Ti2S3 [C2/m], on the lattice of Sc2S3 by DFT-PBEsol -> DOS within ~0.2 eV of E$_F$ 0.840 states/eV per atom, DOS spin polarization near E$_F$ 0.69 %, largest local spin magnetic moment μ$_{spin}$ 0.094 Bohr magnetons
AgBPbO4 [I-4] by PBEsol+D3(BJ) -> DOS within ~0.2 eV of E$_F$ 0.299 states/eV per atom
LaIr2Al3 [P6/mmm] by HSEsol -> DOS within ~0.2 eV of E$_F$ 0.290 states/eV per atom
B$_2$HfMo [Amm2] by r2SCAN+SOC -> DOS within ~0.2 eV of E$_F$ 0.141 states/eV per atom
Al$_3$ZnZr$_2$ [R-3m] by SCAN+rVV10 -> DOS within ~0.2 eV of E$_F$ 0.495 states/eV per atom
GaGe$_2$Y [P4/mmm] by DFT-HSE06 -> DOS within ~0.2 eV of E$_F$ 0.384 states/eV per atom, isotropic shear modulus μ (Hill approximation) 35.60 GPa, E$_{Hill}$ 92.42 GPa, elastic tensor component C$_{11}$ 113.5 GPa, elastic tensor component C$_{12}$ 50.89 GPa, elastic tensor component C$_{13}$ 59.56 GPa
AuSbSr$_2$ [P4/mmm] by DFT-HSE06 -> DOS within ~0.2 eV of E$_F$ 0.247 states/eV per atom, Fermi velocity averaged over the Fermi surface 7.524 10⁵ m/s
InMg$_2$Ru$_3$ [Cmmm] by DFT-r2SCAN -> DOS within ~0.2 eV of E$_F$ 1.326 states/eV per atom
Pt5SnSi [P4/mmm] by DFT-r2SCAN -> DOS within ~0.2 eV of E$_F$ 0.145 states/eV per atom
PbS$_2$TiZr [Cmcm] by PBEsol+SOC -> DOS within ~0.2 eV of E$_F$ 0.713 states/eV per atom
MoSSe$_3$V [P3m1] by rVV10 -> DOS within ~0.2 eV of E$_F$ 0.178 states/eV per atom, DOS spin polarization near E$_F$ -55.96 %, largest local spin magnetic moment μ$_{spin}$ 0.914 Bohr magnetons
Ga$_2$In$_2$N$_3$Sb [R3m], pressurized to 4 GPa by DFT-HSE06 -> DOS within ~0.2 eV of E$_F$ 0.087 states/eV per atom
C$_2$GeV$_4$Zn [P-6m2] by HSEsol -> DOS within ~0.2 eV of E$_F$ 0.413 states/eV per atom
TiMoSi3C5 [P3m1], -1% biaxial strain in the (0001) plane by vdW-DF3-opt2 -> DOS within ~0.2 eV of E$_F$ 0.332 states/eV per atom, energy relative to the unstrained structure 3.171 meV/atom, average in-plane stress (tensile positive) -4.346 GPa
1T-PdSe2 [P-3m1], +2% uniaxial strain along [0001] by DFT-PBEsol -> DOS within ~0.2 eV of E$_F$ 0.416 states/eV per atom, Fermi velocity averaged over the Fermi surface 5.789 10⁵ m/s, energy relative to the unstrained structure 1.358 meV/atom, stress along the uniaxial loading direction (positive for tension) 1.149 GPa
AuGa$_6$La [P4/mmm], +1% (100) biaxial strain by DFT-PBEsol -> DOS within ~0.2 eV of E$_F$ 0.271 states/eV per atom, energy relative to the unstrained structure 1.215 meV/atom, average in-plane stress (tensile positive) 0.971 GPa
ReRhCoSi [F-43m] by DFT-PBEsol -> DOS within ~0.2 eV of E$_F$ 1.470 states/eV per atom, Fermi velocity averaged over the Fermi surface 2.086 10⁵ m/s, DOS spin polarization near E$_F$ -38.21 %, largest local spin magnetic moment μ$_{spin}$ 1.052 Bohr magnetons
Ga$_3$LaPd$_2$ [P6/mmm], lattice parameters set to LaCu$_2$Ga$_3$ values by DFT-r2SCAN -> DOS within ~0.2 eV of E$_F$ 0.419 states/eV per atom, polarization-averaged intraband plasma energy 6.013 eV, basal-plane Drude plasma energy ħω_p 6.277 eV, unscreened plasma frequency along c 5.448 eV, ⟨ρλ⟩ (orientational average) 10.92 10⁻¹⁶ Ω m², basal-plane ρλ 10.00 10⁻¹⁶ Ω m²
Ge$_2$Rh [I4/mcm] by MS-B86bl -> DOS within ~0.2 eV of E$_F$ 0.399 states/eV per atom
CoIrSi$_4$ [R-3m] by DFT-PBEsol -> DOS within ~0.2 eV of E$_F$ 0.339 states/eV per atom, isotropic shear modulus μ (Hill approximation) 46.22 GPa, E$_{Hill}$ 128.1 GPa, elastic tensor component C$_{11}$ 245.7 GPa, elastic tensor component C$_{12}$ 144.6 GPa, elastic tensor component C$_{13}$ 162.6 GPa
GaPdPt$_2$ [Fmmm] by LAK -> DOS within ~0.2 eV of E$_F$ 0.553 states/eV per atom
HgCdSn2Se4 [C2/m] by DFT (LDA) -> DOS within ~0.2 eV of E$_F$ 0.141 states/eV per atom
FeNi3Al4 [P4/mmm] by DFT-HSE06 -> DOS within ~0.2 eV of E$_F$ 0.232 states/eV per atom
OSn$_2$V$_6$ [P-3m1] by r2SCAN+rVV10 -> DOS within ~0.2 eV of E$_F$ 0.592 states/eV per atom